r2SCAN gives Ca4O3F2 in #12 a computed band gap of 4.68 eV.

LDA predicts that PtPdSi2 in #11 (remark: doubtful: it includes the strain energy of another functional's geometry) has a formation energy of -0.66 eV/atom.

HSE06 predicts that a neutral vacancy on the oxygen sublattice (V_O) (site 2 of 4) in BaLaNiBiO6 in #8 (supercell size: 30 atoms, reference: pure elements) (remark: doubtful: it includes the strain energy of another functional's geometry) has a formation energy of 0.22 eV.

LDA gives SrCaO6 in #5 (remark: doubtful: it includes the strain energy of another functional's geometry) an energy of mixing from SrO3 and CaO3 in the Aea2 structure of -0.334 meV/atom.